Simulation summary

6-atom Cu nanocluster on the (0001) face of 4H-SiC, with one hydrogen atom bound to each outermost silicon atom, most favorable stacked or standing-up configuration by r2SCAN+rVV10 -> r_min(Cu-Cu) within the cluster 2.28 Å, shortest distance to a surface H atom 1.59 Å, Σq_Bader over the cluster atoms 0.15 e, μ_spin(cluster), Hirshfeld 0.0 μ_B, adhesion energy relative to the free cluster frozen in its supported geometry (positive = bound) 1.81 eV
a 5-atom Cu cluster on β-Si3N4(10-10) with 4.5 NH2 and 4.5 NH per nm², lowest heaped or upright form by r2SCAN+rVV10 -> r_min(Cu-Cu) within the cluster 2.26 Å, shortest distance to a surface N atom 1.97 Å, Σq_Bader over the cluster atoms -0.11 e, μ_spin(cluster), Hirshfeld 0.8 μ_B, adhesion energy relative to the free cluster frozen in its supported geometry (positive = bound) 3.64 eV
Cu_6 cluster on α-cristobalite SiO₂(101) (2.4 OSiMe3/nm², 2.4 OH/nm²), most favorable stacked or standing-up configuration by r2SCAN+rVV10 (remark: may include a change of the surface itself; an atom lies within the surface) -> r_min(Cu-Cu) within the cluster 2.27 Å, shortest distance to a surface H atom 1.87 Å, Σq_Bader over the cluster atoms 0.14 e, μ_spin(cluster), Hirshfeld 0.0 μ_B, adhesion energy relative to the free cluster frozen in its supported geometry (positive = bound) 2.22 eV
2-atom Cu cluster on bare Si0.5Ge0.5(100), with buckled dimers (p(2×2)), most favorable stacked or standing-up configuration by r2SCAN+rVV10 (remark: an atom lies within the surface) -> r_min(Cu-Cu) within the cluster 2.53 Å, shortest distance to a surface Si atom 2.33 Å, Σq_Bader over the cluster atoms 0.09 e, μ_spin(cluster), Hirshfeld 0.0 μ_B, adhesion energy relative to the free cluster frozen in its supported geometry (positive = bound) 4.69 eV
a 2-atom Cu cluster on monolayer MoS2, lowest heaped or upright form by r2SCAN+rVV10 -> r_min(Cu-Cu) within the cluster 2.22 Å, shortest distance to a surface S atom 2.27 Å, Σq_Bader over the cluster atoms 0.23 e, μ_spin(cluster), Hirshfeld 0.0 μ_B, adhesion energy relative to the free cluster frozen in its supported geometry (positive = bound) 1.73 eV
Cu_2/1T-HfS₂ (monolayer), most favorable stacked or standing-up configuration by r2SCAN+rVV10 -> r_min(Cu-Cu) within the cluster 2.27 Å, shortest distance to a surface S atom 2.25 Å, Σq_Bader over the cluster atoms 0.33 e, μ_spin(cluster), Hirshfeld 0.0 μ_B, adhesion energy relative to the free cluster frozen in its supported geometry (positive = bound) 1.94 eV
5-atom Cu cluster on TiN(111) capped by 1 ML O occupying the N sites of the following layer, most favorable stacked or standing-up configuration by r2SCAN+rVV10 (remark: an idealized termination) -> r_min(Cu-Cu) within the cluster 2.32 Å, shortest distance to a surface O atom 1.89 Å, Σq_Bader over the cluster atoms 1.37 e, μ_spin(cluster), Hirshfeld 0.6 μ_B, adhesion energy relative to the free cluster frozen in its supported geometry (positive = bound) 4.36 eV
5-atom copper cluster on the (0001) surface of ruthenium, most favorable stacked or standing-up configuration by r2SCAN+rVV10 -> r_min(Cu-Cu) within the cluster 2.39 Å, shortest distance to a surface Ru atom 2.48 Å, Σq_Bader over the cluster atoms 0.14 e, μ_spin(cluster), Hirshfeld 0.0 μ_B, adhesion energy relative to the free cluster frozen in its supported geometry (positive = bound) 10.06 eV